First-principles data

With r2SCAN, we obtain for MnNi3Ge2 (space group P63/mmc) a largest spin moment within a sphere of 3.85 μB.
With r²SCAN+U, we obtain for KCoB4O6F3 (space group P21/c) a site moments (Co) of 2.64 μB.
Calculations on CaFe2O(BO3)2 (space group R32) with r²SCAN+U yield a volume of 14.2 Å³/atom.
With HSE06, we obtain for CaAl2Si2-type BaMg2As2 (space group P-3m1) a calculated band gap of 1.67 eV.
Calculations on MgP2 (space group Pna2_1) with r2SCAN yield an energy above hull of 63 meV/atom, a cohesive energy of 3.31 eV/atom and a density of 2.07 g/cm³.
With r2SCAN, we obtain for La9Mg3Co2 (space group P-3m1) a formation energy of -0.03 eV/atom.
Calculations on Tl4CdPu3O12 (space group Im-3m) with r²SCAN+U yield a magnetic moment of 0.30 μB/atom.
Calculations on YCu2Te3 (space group C2/m) with r²SCAN+rVV10 yield a calculated band gap of 0.00 eV.
With r2SCAN, we obtain for NbRhZn (space group P-62m) (remark: metallic, and in good metals electrons carry most of the heat) a bulk over shear modulus of 3.24, a longitudinal sound speed of 5.38 km/s, a transverse sound speed of 2.52 km/s, a mean sound speed of 2.83 km/s, a Debye temperature of 342 K and a minimum lattice thermal conductivity of 0.95 W/(m K).
Calculations on Co3RuAl4 (space group P4/mmm) with r2SCAN yield an interband ε2 (3 eV) of 9.6 and an interband ε2 (5 eV) of 7.5.
Calculations on Cs3Rb4NaBr8 (space group R-3m) with r²SCAN+rVV10 yield an energy above hull of 53 meV/atom, a cohesive energy of 3.10 eV/atom and a density of 3.53 g/cm³.
With r²SCAN+U, we obtain for LiTl3Cr2Cl9 (space group P-3m1) a band centre from the valence band top (filled shells, Cl 3p) of -3.41 eV.